crystal  system  functional  remark  total electron impact ionisation cross-section at 100 eV [Å²]  total electron impact ionisation cross-section at 200 eV [Å²]  total electron impact ionisation cross-section at 500 eV [Å²]  total electron impact ionisation cross-section at 1000 eV [Å²]
gaseous Si(O)H(OH)  name: hydrido(hydroxo)oxosilicon  binary-encounter-Bethe (BEB) theory on G0W0 levels//ωB97X-D3(BJ)  not checked against measurements  6.72  5.58  3.39  2.08